DFT results

r2SCAN+rVV10 gives an F atom (in a molecule with no bond to the surface; bonded to C; one of 3 alike) of intact adsorbed CF3COOH on amorphous SiO2 with 4.1 OH per nm² (coverage 0.69 per nm²) (remark: one small patch, and a learned potential made the glass; the surface is metastable, as it has a lower form) a fluorine–carbon bond length of 1.33 Å and a height z (z = 0 at the top heavy atom of the adsorbate-free surface) of -1.2 Å.
r2SCAN-D4//ωB97X-D3(BJ) gives the gas-phase dissociative ionization e⁻ + Mo(PH3) → Mo + PH3⁺ + 2 e⁻ (remark: not checked against measurements; a species has a lower, rearranged form) a thermodynamic threshold energy at 0 K of 9.87 eV.
r2SCAN with HSE06 band edges + a polaron self-interaction correction predicts that Hf on Ge's site in α-quartz GeO2 (P3121) (remark: spin-orbit coupling matters here, and is left out; less sure for a partly filled d or f shell; the host's gap may be too narrow) has a charge-state transition level (0/+) referenced to the VBM of 1.01 eV and a charge-state transition level (0/+) under the CBM of 4.47 eV.
r2SCAN+rVV10 predicts that the etch step NF3(g) → F (on 1 Hf) + NF2 (on 1 Hf) (NF3 breaking its N-F bond) on adsorbate-free m-HfO2(-111) (A = 1.31 nm² per surface cell) has a F-N separation at the saddle point (bond broken in the reaction) of 1.85 Å and a ν_imag of the transition state (lower bound) of 393 cm⁻¹.
ωB97M-V//ωB97X-D3(BJ) predicts that the gas-phase dissociation VO(OiPr)2⁻ → V(OiPr)2 + O⁻ (remark: not checked against measurements) has a dissociation energy at 0 K of 5.67 eV.
ωB97M-V//ωB97X-D3(BJ) gives the gas-phase dissociative ionization e⁻ + Ta(NEtMe)2 → Ta(NEtMe)⁺ (rearranged) + NEtMe + 2 e⁻ (remark: not checked against measurements; a ground state's spin is unsure) a thermodynamic threshold energy at 0 K of 10.47 eV.
r2SCAN+rVV10//rev-vdW-DF2 gives Ta(NH3)I3* → Ta(NH2)(HI)I2* on the N-terminated ε-TaN(10-11) surface (remark: this method puts whole depositions too far uphill) a reaction energy for separately adsorbed reactants and products of 1.57 eV.
PBE0-D3(BJ)//ωB97X-D3(BJ) gives the gas-phase dissociative electron attachment e⁻ + InCl3(AsH3) → InCl2(AsH3) + Cl⁻ (remark: not checked against measurements) a thermodynamic threshold energy at 0 K of 0.30 eV.
ωB97M-V/SMD//B3LYP-D4 with no outer waters predicts that the aqueous species In(CH5N)(H2O)5³⁺ (octahedral, singlet, ligand bound by 1 amine N; ligand, in any protonation state: methylamine) has a partial charge on In from IAO population analysis of 1.72 e, an intrinsic atomic orbital charge on the methylamine ligand of 0.31 e, an average H2O ligand charge (IAO) of 0.19 e and an IAO partial charge of the most positively charged hydrogen atom of 0.447 e.
HSE06 predicts that a vacancy–H defect pair (Va(O)–H(i)) in sinoite (disilicon dinitride oxide) (charge -2, spin 1/2, about C1 symmetry, nucleus: Si with 1 O at 1.65 Å and 3 N at 1.69 to 1.76 Å, 3.4 Å from the atom with the most spin) (remark: the isotropic part lacks core polarization) has a ²⁹Si a_iso of -40.1 MHz and an anisotropic ²⁹Si hyperfine constant b (A∥ = a + 2b) of -1.35 MHz.
ωB97M-V//ωB97X-D3(BJ) gives the gas-phase dissociation GaF2Cl⁺ → GaFCl + F⁺ (remark: not checked against measurements) a dissociation energy at 0 K of 10.34 eV.
r2SCAN+rVV10 predicts that the reaction C2H5O* → C2H4O + H* at a full inhibitor layer of ethanol (bound by EtOH + OH* → C2H5O* + H2O; 3.4 per nm²) on amorphous WO3 with 4.1 OH per nm² (a model of tungsten's native oxide) (1.46 nm² cell) (remark: may be too low, as electrons probably enter the slab's coarsely sampled conduction band; one patch of a glass that a learned potential made) has a d_TS(C–H) of the bond cleaved in the reaction of 1.50 Å and a lower bound on ν_imag of the transition state of 1545 cm⁻¹.
rev-vdW-DF2 predicts that the SiO(a) → O(a) + Si(a) dissociation step on the Mo(321) facet (remark: the barrier may be too low, as DFT didn't follow the whole path) has a d(O–Si) at the transition state for the bond being cleaved of 2.39 Å, a ν‡ (magnitude of the imaginary frequency, fixed slab) of 175 cm⁻¹, a Bader charge on the adsorbate in the transition state (net) of -1.13 e and a ZPE correction to E_a,fwd of -0.03 eV.
ωB97M-V/SMD//B3LYP-D4 with no outer waters gives [Fe(C6H5O7)(H2O)3] in water (octahedral, sextet, ligand bound by 1 alcohol O and 2 carboxyl O, protonated at carboxyl O; ligand, in any protonation state: citrate) a Wiberg bond order from Fe to the ligand's alcohol O of 0.48, a min. WBI, Fe–O(ligand carboxyl) of 0.32, a highest Wiberg bond index for coordination of the ligand's carboxyl oxygen to iron of 0.34, a smallest WBI between Fe and a coordinated water molecule of 0.18 and a greatest Fe–O_w Wiberg index among the water ligands of 0.19.
HSE06-D3//r2SCAN+rVV10 predicts that AlCl3 adsorbate on a bare diamond(100) slab, symmetric (2×1) dimer reconstruction (molecular adsorption, coverage 0.99 nm⁻²) (remark: the same calculation in r2SCAN+rVV10 missed its lab check; partly dissociated, with a bond stretched by over 18%; counts from the monomer, though the vapour can be largely dimers) has an adsorption energy, negative when adsorption is favourable of -2.45 eV.
a collision-limit estimate on ωB97M-V//PBE0-D3(BJ) gives the gas-phase reaction [Li(OH)]2 → 2 Li(OH) (remark: not checked against measurements) an upper-limit estimate of log10(k_∞ / s⁻¹) at T = 200 °C of -10.9, an upper-limit estimate of log10(k_∞ / s⁻¹) at T = 300 °C of -6.0 and an upper-limit estimate of log10(k_∞ / s⁻¹) at T = 400 °C of -2.6.
r2SCAN gives an In atom (bonded to 6 O; 3.32 Å from the defect) at an O vacancy (charge 0; the missing O was bonded to 1 In, 1 Ga and 2 Zn; nearest metals In at 1.7 Å, Zn at 1.9 Å, Zn at 2.1 Å, Ga at 2.6 Å and In at 3.3 Å) in amorphous InGaZnO4 (remark: not checked against measurements; a learned potential made the glass; with the core hole its sign may differ) an In 1s XPS binding energy shift (initial-state approximation) referenced to the mean of all In sites in the defect-free film of -0.23 eV and an In 1s BE shift (initial state only, same atom, defective minus pristine) of 0.03 eV.
a collision-limit estimate on r2SCAN-D4//PBE0-D3(BJ) predicts that the gas-phase reaction Pt(CO)3(CNMe) → Pt(CO)2(CNMe) + CO (CNMe: methyl isocyanide) (remark: not checked against measurements) has an upper-limit estimate of log10(k_∞ / s⁻¹) at T = 200 °C of 10.7, an upper-limit estimate of log10(k_∞ / s⁻¹) at T = 300 °C of 12.1 and an upper-limit estimate of log10(k_∞ / s⁻¹) at T = 400 °C of 13.0.
scalar-relativistic MP2 gives an isolated F⁰–Ni⁰ atom pair (lowest electronic state found, relative to the separated-atom limit) (remark: not checked against measurements) an interaction energy at a separation of 0.125 Å of 12020.1 eV, an interaction energy at a separation of 0.15 Å of 8659.0 eV, an interaction energy at a separation of 0.2 Å of 4903.0 eV, an interaction energy at a separation of 0.25 Å of 3055.4 eV, an interaction energy at a separation of 0.3 Å of 2051.3 eV and an interaction energy at a separation of 0.35 Å of 1419.1 eV.
rev-vdW-DF2 gives ClF3 on clean NiAl(110) (coverage 1.08 per nm², reacted: split into Cl (on Al and Ni) and 3 × F (on Al), 3 Cl-F bonds opened) (remark: the same calculation in r2SCAN+rVV10 missed its lab check) a reactive adsorption energy from the gas (negative if exothermic) of -10.86 eV.
r2SCAN+SOC + Boltzmann transport with a constant mean free path predicts that NbIr3 (Pm-3m) (r2SCAN structure) (remark: the same calculation in r2SCAN missed its lab check) has an ordinary low-field Hall coefficient R_H at 295 K (negative for electrons) of 0.686 ×10⁻¹⁰ m³/C.
PBEsol on r2SCAN+rVV10 geometries gives anatase TiO2 co-doped with 1 Mg and 1 W on Ti sites per 8 formula units (energetically most favorable arrangement found, stress-free (P-42m), referred to the ideal anatase cell with a ≤ b) (remark: not checked against measurements) an average Born effective charge of W along the a axis of 5.93 e, an average Z*_bb(W) of 5.93 e, a site-averaged BEC of W along c of 7.55 e, an average Born effective charge of O along the a axis of -3.01 e, an average Z*_bb(O) of -3.01 e and a site-averaged BEC of O along c of -2.66 e.
r2SCAN-D4/SMD//B3LYP-D4 gives the aqueous cleavage of the Ga-O bond of Ga(OH)2(H2O)-OZn(OH)(H2O)2 (a cluster model of an oxide of In, Ga, Zn or Sn, such as IGZO or ITO) by HCl (3 further explicit waters, etchant at 1 mol/L, its parts already together, a path on which the metal first binds the new group) (remark: this method missed its lab check; includes the metal's uptake of water; the metal may hold too few waters; forms with a further bridge, which can be much lower, were left out) a free energy of the pre-reaction complex with respect to the isolated reactants at 25 °C of -59.5 kJ/mol, a Gibbs free energy of the first transition state (Ga-Cl bond formation) relative to the separated reactants at 25 °C of -31.3 kJ/mol, a free energy at 25 °C of the intermediate with the bond unbroken and a new non-aqua ligand on the metal centre, relative to the isolated reactants of -51.0 kJ/mol, a Gibbs free energy of TS2 (Ga–O bond cleavage) relative to the separated reactants at 25 °C of -21.9 kJ/mol and a ΔG_PC relative to isolated reactants (T = 25 °C) of -25.9 kJ/mol.
PBE0-D3(BJ)//ωB97X-D3(BJ) predicts that dissociative electron attachment to gas-phase CrOCl3 yielding O⁻ and CrCl3 (remark: not checked against measurements) has a thermodynamic threshold energy at 0 K of 2.29 eV.
HSE06 on r2SCAN geometries predicts that an O atom (bonded to 2 In, 1 Ga and 1 Zn; 2.70 Å from the defect) at interstitial H (charge -1; as H on metal; nearest metals In at 2.0 Å, In at 2.0 Å, In at 2.3 Å, Zn at 3.0 Å and Zn at 3.0 Å) in amorphous In-Ga-Zn oxide (In:Ga:Zn = 4:2:3) (remark: such values missed their lab check; a learned potential made the glass; usually not the lowest form at this charge; includes a lasting rearrangement of the glass) has a C_Q(¹⁷O) of -2.01 MHz.
detailed balance with unit sticking on rev-vdW-DF2 predicts that AlH(CH3)Cl on Al-terminated Al3Ta(110) (remark: this method missed its lab check on binding energies) has a log10 k_des (s⁻¹) at 200 °C of -3.0, a log10 k_des (s⁻¹) at 300 °C of 0.6 and a log10 k_des (s⁻¹) at 400 °C of 3.1.
r2SCAN+rVV10//rev-vdW-DF2 predicts that solid C14H36GeN8 (SMILES CN(C)C(=[N][Ge]([N]=C(N(C)C)N(C)C)([N](C)C)[N](C)C)N(C)C) (P21/c molecular crystal with 4 formula units in the primitive unit cell) (remark: the same calculation in rev-vdW-DF2 missed its lab check on differences between like compounds) has a ΔE_sub (static, no vibrations) of 144.2 kJ/mol and a latent heat of sublimation at 298 K, estimated by subtracting 2RT from the static energy of 139.2 kJ/mol.
r2SCAN-D4//ωB97X-D3(BJ) gives the gas-phase dissociative ionization e⁻ + TaO(OH) → TaO + OH⁺ + 2 e⁻ (remark: not checked against measurements) a thermodynamic threshold energy at 0 K of 18.14 eV.
HSEsol predicts that a vacant Zn site (Va(Zn)) in wurtzite zinc oxide (minimum-energy configuration at every charge state) (remark: not checked against measurements) has a charge-state transition level (−/0) referenced to the VBM of 0.67 eV, a pressure derivative of the (0/-1) level position above the valence-band maximum of -8 meV/GPa and a d[E_C − ε(0/-1)]/dP of 23 meV/GPa.
r2SCAN predicts that a native O interstitial (O(i)) in α-alumina (No. 167) (total magnetization (μB): 1 for q = -1, 0 for q = -2) (remark: one charge is never the lowest (negative U); the carrier changes its orbital on the way; such barriers missed their lab check, and real ones can be far lower) has an electron capture barrier E_b (classical, CCD, initial charge state q = -1) of 0.14 eV, a Marcus barrier for conduction-band electron capture by the -1 charge state of 0.19 eV and a nonradiative hole capture barrier in the Marcus approximation, charge state -2 before capture of 0.03 eV.
r2SCAN+rVV10 predicts that GaN, layered hexagonal, buckling suppressed by constraint, cation-site dopants Mg (25%) and Ti (25%) (relaxed lattice parameters and positions (zero stress), one Ga24Mg12Ti12N48 SQS, no configurational averaging) has a volume per cation of 22.41 Å^3 and an axial ratio of 1.292.
PBEsol + Boltzmann transport with a constant relaxation time predicts that L10 PdCd (structure optimized with r2SCAN) (remark: the same calculation in r2SCAN missed its lab check on Hall coefficients for a constant mean free path; the mean Hall coefficient's sign depends on the scattering that is assumed) has an initial slope dρ_H/dB of the ordinary Hall resistivity for B ∥ a at 295 K (negative if electron-like) of -0.330 ×10⁻¹⁰ m³/C, an ordinary Hall coefficient R_0 in the low-field limit (T = 295 K, H ∥ c, negative for electrons) of 1.04 ×10⁻¹⁰ m³/C and a 295 K ordinary Hall coeff. (low field, avg. over directions, − for electrons, + for holes) of 0.126 ×10⁻¹⁰ m³/C.